Computed values

When Sn₂CGe (space group Pmm2, No. 25) is calculated with PBEsol, the density of states within about 0.2 eV of the Fermi level is 0.419 states/eV per atom and the mean Fermi velocity is 6.428 10⁵ m/s.

We ran LDA on LuRu₃B₂ (space group P6/mmm, No. 191) (biaxial ε∥ = +3%, (0001) plane) and found that its density of states within about 0.2 eV of the Fermi level is 0.670 states/eV per atom.

When PbZrNAs (space group P3m1, No. 156) (at the lattice parameters of PbVNAs) is calculated with r²SCAN+rVV10, the density of states within about 0.2 eV of the Fermi level is 0.349 states/eV per atom and the mean Fermi velocity is 8.013 10⁵ m/s.

We ran SCAN on Sn₂GePb (space group P3m1, No. 156) (uniaxial strain ∥ [0001]: -2%) and found that its density of states within about 0.2 eV of the Fermi level is 0.166 states/eV per atom, its mean Fermi velocity is 3.954 10⁵ m/s and its uniaxial stress, positive in tension is -1.485 GPa.

We ran rev-vdW-DF2 on Al4Se3 (space group R-3m) and found that its density of states within about 0.2 eV of the Fermi level is 0.366 states/eV per atom.

When Ga₂NP (space group P6̄m2, No. 187) is calculated with LDA (remark: doubtful), the density of states within about 0.2 eV of the Fermi level is 0.063 states/eV per atom.

We ran LAK on Au₂In (space group I4/mmm, No. 139) (at the lattice parameters of Au₂Al) and found that its density of states within about 0.2 eV of the Fermi level is 0.227 states/eV per atom and its mean Fermi velocity is 13.26 10⁵ m/s.

When NiAg (space group P4/mmm) is calculated with rev-vdW-DF2, the density of states within about 0.2 eV of the Fermi level is 1.200 states/eV per atom, the mean Fermi velocity is 2.883 10⁵ m/s, the spin polarisation near the Fermi level is -53.81 % and the largest spin moment on one atom is 0.293 μB.

We ran LAK on Fe₂Co₂N (space group P4/mmm, No. 123) (biaxial ε∥ = -3.6%, (001) plane) and found that its density of states within about 0.2 eV of the Fermi level is 0.648 states/eV per atom, its spin polarisation near the Fermi level is -76.80 % and its largest spin moment on one atom is 2.808 μB.

When a sheet of CuGeO2 is calculated with PBE (remark: doubtful), the density of states within about 0.2 eV of the Fermi level is 0.234 states/eV per atom.

When Co₃PdB₂ (space group Fmm2, No. 42) (uniaxial strain ∥ [001]: -3%) is calculated with PBEsol, the density of states within about 0.2 eV of the Fermi level is 1.141 states/eV per atom, the spin polarisation near the Fermi level is -56.86 %, the largest spin moment on one atom is 0.938 μB, the energy relative to the unstrained cell is 7.219 meV/atom and the uniaxial stress, positive in tension is -8.723 GPa.

We ran r2SCAN on Ir2RhAl3 (space group P4/mmm) (remark: doubtful) and found that its density of states within about 0.2 eV of the Fermi level is 0.219 states/eV per atom.

We ran PBEsol on WTeO6 (space group P4/mmm) (at 3 GPa) (remark: doubtful) and found that its density of states within about 0.2 eV of the Fermi level is 0.062 states/eV per atom.

When Mn3Ag2Al5 (space group P4/mmm) is calculated with PBEsol, the density of states within about 0.2 eV of the Fermi level is 0.447 states/eV per atom, the spin polarisation near the Fermi level is -27.06 % and the largest spin moment on one atom is 2.129 μB.

When Ge₂Al₂Se₅ (space group P3̄m1, No. 164) is calculated with rev-vdW-DF2 (remark: doubtful), the density of states within about 0.2 eV of the Fermi level is 0.040 states/eV per atom.

We ran PBE on TiAl2 (space group Fm-3m) (on the lattice of PtAl2) and found that its density of states within about 0.2 eV of the Fermi level is 0.578 states/eV per atom and its mean Fermi velocity is 4.595 10⁵ m/s.